Computed values

When NbPt2 (#71) is calculated with r2SCAN, from the Fermi surface, the average plasma frequency is 6.33 eV.
When Li6Sr2Mg (#164) is calculated with r2SCAN, from the Fermi surface, the average plasma frequency is 3.61 eV.
When L10 PdPt is calculated with r2SCAN+rVV10, from the Fermi surface, the average plasma frequency is 7.51 eV.
We ran r2SCAN+rVV10, from the Fermi surface on Hf3ZnN (#221) and found that its average plasma frequency is 4.03 eV.
We ran r2SCAN, from the Fermi surface on Sc5MgAl4 (#123) and found that its average plasma frequency is 3.02 eV.
When Ti3Ni4Zn (R-3m) is calculated with r2SCAN, from the Fermi surface, the average plasma frequency is 2.97 eV.
We ran r2SCAN, from the Fermi surface on Hf2ZnN (Cmcm) and found that its average plasma frequency is 3.48 eV.
We ran a sum over the Fermi surface (r2SCAN on LDA's structure, without spin-orbit coupling) on Ti6IrGa (#200) and found that its average plasma frequency is 3.14 eV, its ωp,min over all directions is 3.14 eV, its largest principal plasma frequency is 3.14 eV, its a-axis plasma frequency is 3.14 eV, its plasma frequency ωp along b is 3.14 eV and its unscreened plasma frequency along c is 3.14 eV.
We ran r2SCAN, from the Fermi surface on KBaBi2O6 (I-42m) and found that its average plasma frequency is 3.85 eV.
When Hf3C2O (Immm) is calculated with r2SCAN, from the Fermi surface, the average plasma frequency is 6.16 eV.
We ran r2SCAN, from the Fermi surface on W2NiB2 (Immm) and found that its average plasma frequency is 3.47 eV.
We ran r2SCAN+rVV10, from the Fermi surface on CsCd (#2) and found that its average plasma frequency is 1.73 eV.
We ran r2SCAN+rVV10, from the Fermi surface on Pt2Te (Fm-3m) and found that its average plasma frequency is 5.51 eV.
We ran r2SCAN, from the Fermi surface on InHf3N2 (#194) and found that its average plasma frequency is 2.96 eV.
When CaMo6Te8 (#148) is calculated with r2SCAN+rVV10, from the Fermi surface, the average plasma frequency is 1.12 eV.
When ordered NiSn0.25Ge0.75 (#44) is calculated with r2SCAN, from the Fermi surface, the average plasma frequency is 5.54 eV.
We ran r2SCAN, from the Fermi surface on YCu4Zn2 (I4/mmm) and found that its average plasma frequency is 5.53 eV.
We ran r2SCAN, from the Fermi surface on Hf3AlN (#63) and found that its average plasma frequency is 3.94 eV.
When Y3ZrN4 (#166) is calculated with r2SCAN, from the Fermi surface, the average plasma frequency is 4.00 eV.
When NiAs-type nickel monotelluride is calculated with r2SCAN+rVV10, from the Fermi surface, the average plasma frequency is 5.69 eV.
When Zr2Ir3Si5 (#72) is calculated with r2SCAN, from the Fermi surface, the average plasma frequency is 2.51 eV.
When Lu5Se4 (R-3m) is calculated with r2SCAN, from the Fermi surface, the average plasma frequency is 3.08 eV.
We ran r2SCAN, from the Fermi surface on Pt5HgP (#123) and found that its average plasma frequency is 4.39 eV.
We ran r2SCAN, from the Fermi surface on TiNi4Zn3 (#51) and found that its average plasma frequency is 3.50 eV.